reaction cyclo[CH(Si)CHCHCHCH]* → (Cp)* + Si* on Si-terminated ZrSi2(021) (axes c < a < b) by rev-vdW-DF2 (remark: the saddle has no imaginary mode on a rigid slab) → Si–C distance in the transition state, breaking bond 2.44 Å, total net Bader charge of the adsorbed species in the TS geometry -0.51 e, change in forward activation energy on including zero-point energy -0.01 eV